Computed values

| Crystal | Symmetry | Method | Result |
|---|---|---|---|
| Sr2TmTaO6 | P2_1/c, no. 14 | DFT (r2SCAN) | ν of the strongest IR band 257 1/cm; intensity of the strongest IR band 1298 km/mol; sum of infrared (IR) band intensities 10730 km/mol; highest infrared-active longitudinal optical mode frequency 707 1/cm |
| Sr7H12Cl2 | P-6, no. 174 | hybrid DFT (HSE06) | high-frequency dielectric constant 3.60; refractive index 1.90; birefringence Δn 0.019; optical reflectivity at photon energies below Eg 0.096; electronic polarizability 37.4 Å³ per formula unit |